In-doped Cu Σ5 (310)[001] symmetric tilt grain boundary (fcc), Γ = 1/0.81 atoms/nm²
functional: DFT-r2SCAN
remark: not checked against measurements
surface binding energy of the solute relative to a substitutional site in bulk Cu, negative for binding, at the most stable site on either fracture surface: -1.33 eV

gas-phase reaction SnHMe3 → SnHMe2 + Me
functional: ωB97M-V//PBE0-D3(BJ)
bond strength as the dissociation enthalpy at T = 298 K: 292.7 kJ mol⁻¹
G(products) − G(reactants) at 298 K and 1 bar: 244 kJ mol⁻¹
G(products) − G(reactants) at 500 K and 1 bar: 210 kJ mol⁻¹
G(products) − G(reactants) at 700 K and 1 bar: 176 kJ mol⁻¹

an isolated pair of neutral Ne and Sb atoms, lowest electronic state found, head-on collision, by centre-of-mass energy
functional: scalar-relativistic Hartree-Fock
remark: not checked against measurements
internuclear separation at closest approach for E = 1000 eV: 0.501 angstrom
internuclear separation at closest approach for E = 3000 eV: 0.3312 angstrom

CH3NCH2* + O* → CH3NCH* + OH* on Mo(111)
functional: rev-vdW-DF2
remark: this method missed its lab check
activation energy Ea (reference: reactants adsorbed separately): 1.03 eV

interstitial Cl in a non-crystalline In-Ga-Zn mixed oxide (In:Ga:Zn = 2:1:1 by moles of metal), three-coordinate chloride site when q = -1, r(Ga–Cl) = 2.56 Å, r(In–Cl) = 2.62 and 2.66 Å, EC − EF = 0, ½Cl2 reference state
functional: DFT-r2SCAN
remark: a learned potential made the glass; not checked against measurements; one site in one model; includes a lasting rearrangement of the glass
ΔEf (charge -1): -0.16 eV

dehydrated amorphous SiO2 with strained, exposed Si sites and 1.4 free OH/nm², C atom (in C9H24N3Zr; bonded to 3 H and N; C-N 1.45 Å) of reacted Zr(NEtMe)4 (split into C9H24N3Zr (on O and Si) and C3H8N (on Si)), coverage = 0.69/nm2
functional: HSE06 ΔSCF on r²SCAN+rVV10 geometries
remark: not checked against measurements; one small patch, and a learned potential made the glass; the surface is metastable, as it has a lower form; other products may be lower
C 1s photoemission binding-energy shift ΔEb from the C site bonded to 3 H and N in an isolated TEMAZr molecule: -0.65 eV

the reaction CH2NH2* → CH2NH* + H* on Al/Ni-terminated NiAl(110)
functional: r²SCAN+rVV10//rev-vdW-DF2
remark: not checked against measurements
reaction energy at infinite separation of the adsorbed species: -0.04 eV

the gas-phase dissociative ionization e⁻ + SbHF → SbH⁺ + F + 2 e⁻
functional: CCSD(T)//ωB97X-D3(BJ)
remark: not checked against measurements
reaction threshold energy from thermochemistry at 0 K: 12.82 eV

amorphous In-Ga-Zn-O (In:Ga:Zn = 5:1:3), O atom (neighbours In at 2.07 Å (which has 5 O), In at 2.12 Å (6 O), In at 2.23 Å (5 O), In at 2.28 Å (5 O); 2.43 Å from the defect) at an O vacancy (charge +2; the missing O was bonded to 3 In; nearest metals In at 2.1 Å, In at 2.4 Å, In at 2.5 Å, Ga at 3.1 Å and Zn at 3.5 Å)
functional: HSE06 on r²SCAN geometries
remark: such values missed their lab check; a learned potential made the glass; the sign means little, as η is near 1
¹⁷O NMR quadrupolar coupling parameter C_Q: -1.64 MHz
η (EFG): 0.98

underdense amorphous InGaZnO4 of density 5.53 g/cm³, In atom (bonded to 5 O at 2.01 to 2.28 Å), quenched, defect-free, sample ID 4
functional: r²SCAN with semicore states
remark: such values missed their lab check, which had only other elements; a learned potential made the glass
¹¹⁵In nuclear quadrupole coupling constant (C_Q): 362 MHz

the reaction H2O* + O* → 2 OH* on Al/Rh-terminated RhAl(110)
functional: harmonic transition-state theory on RPBE//rev-vdW-DF2
log10 of the site-normalized forward rate constant in s⁻¹ at unit coverages, 200 °C: 8.7
log10 of the site-normalized forward rate constant in s⁻¹ at unit coverages, 300 °C: 9.2
log10 of the site-normalized forward rate constant in s⁻¹ at unit coverages, 400 °C: 9.6
log10 kb (s⁻¹ per site, unit coverages) at 300 °C: 9.1

c-silicon, Au–In defect pair (Au_Si–In_Si), M_tot = 1 μ_B at q = +1, M_tot = 2 μ_B at q = 0
functional: HISS
remark: the spin is unsure; this method missed its lab check
(+/0) level relative to the valence band maximum: 0.24 eV
donor ionization energy (+/0): 1.18 eV

WC-type tantalum nitride, relaxed using the r2SCAN functional
functional: HSE06 + Boltzmann transport with a constant relaxation time
remark: the same calculation in r2SCAN missed its lab check on Hall coefficients for a constant mean free path; its Fermi surface is small, so slight doping could change this greatly
ordinary low-field Hall coefficient RH for B ∥ a at 295 K (negative for electrons): 614 ×10⁻¹⁰ m³/C
low-field ordinary RH (295 K, H ∥ c): 497 ×10⁻¹⁰ m³/C
295 K ordinary Hall coeff. (low field, avg. over directions, − for electrons, + for holes): 575 ×10⁻¹⁰ m³/C

Ga2O3 with an amorphous structure, O vacancy (charge +1; the missing O was bonded to 3 Ga; nearest metals Ga at 1.7 Å, Ga at 1.9 Å, Ga at 2.4 Å, Ga at 3.3 Å and Ga at 3.6 Å)
functional: DFT-HSE06
remark: not checked against measurements; a learned potential made the glass
ΔE vs. the mean of the q+1 and q−1 charge states (state q never stable if ΔE > 0): 0.71 eV

m-ZrO2(-111) hydroxylated with 4.5 bridging OH nm⁻², inhibitor layer of trimethoxy(propyl)silane (bound by Si(nPr)(OMe)3 + H* → SiC5H13O2* + CH4O), 0.8 molecules per nm² in a 1.33 nm² surface cell
functional: r²SCAN+rVV10
remark: sensitive to the site
surface coverage θ from the molecules' van der Waals radii: 0.33
diameter of the largest opening between the molecules: 6.7 angstrom
average adsorbate height above the surface (to the top atom of each molecule): 4.1 angstrom

CoCl2(10-14), ligand transfer Cl* + Zn(C2H5)2 → C2H5* + ZnCl(C2H5), which hands C2H5 to a top Co atom (originally bonded to 5 Cl), 1.49 nm² supercell
functional: RPBE//r²SCAN+rVV10
remark: not checked against measurements; its electronic state is in doubt
reaction energy ΔE = E(separated products) − E(separated reactants): -0.01 eV
reaction energy from the separated reactants to the adsorbed products, before desorption: 0.26 eV
energy of the desorbed gaseous product relative to its adsorbed state: -0.27 eV